B6O (space group R-3m); PBEsol; wavenumber of the lowest-lying optical phonon at the Brillouin zone centre (negative if imaginary): 370.7 cm-1; average κL at room temperature: 239.0 W m-1 K-1; lattice contribution to the thermal conductivity normal to the c axis at room temperature: 262.7 W m-1 K-1; c-axis κ_lat at room temperature: 191.8 W m-1 K-1; direction-averaged lattice contribution to the thermal conductivity at room temperature with every element isotopically pure: 274.0 W m-1 K-1
AgMnInS3 (space group P1), +2% biaxial strain in the (001) plane, other dimensions held; HSE06; maximum local spin moment: 4.477 μB; E(ε) − E(0): 7.187 meV/atom; average in-plane normal stress (+ tensile, − compressive): 2.317 GPa